Computed values

According to r2SCAN, EuIrGe2 [R-3m] has a ΔEf of -0.7 eV per atom.
At the PET-OMAD-S (machine-learned potential) level, HfZr3Ag8 [#71] shows a ΔEf of -0.1 eV per atom.
According to HSE06, ZnAl2SiN4 [Pm] has a ΔEf of -1.1 eV per atom.
According to PBEsol, PbSn4SeTe4 [I4mm] has a ΔEf of -0.3 eV per atom.
According to r2SCAN, Ga3AlP2Sb2 [#35] has a ΔEf of -0.3 eV per atom.
According to AM05, Cr2WNi9 [P-3m1] (remark: doubtful: it includes the strain energy of another functional's geometry) has a ΔEf of 0.0 eV per atom.
At the HSE06 level, HfPdZn2 [#216] shows a ΔEf of -0.5 eV per atom.
At the r2SCAN level, Sc6Ni2PdZn3 [#65] shows a ΔEf of -0.5 eV per atom.
According to PBEsol+SOC, CaIrAs [#187] (remark: doubtful: it includes the strain energy of another functional's geometry) has a ΔEf of -0.7 eV per atom.
At the PBEsol level, Ti2W2Co2CuPt [#69] shows a ΔEf of -0.2 eV per atom.
At the vdW-DF-cx level, Ca3Sn2Cu2As4 [#164] (remark: doubtful: it includes the strain energy of another functional's geometry) shows a ΔEf of -0.7 eV per atom.
According to TM, Ag2CdVTe4 [#121] has a ΔEf of 0.0 eV per atom.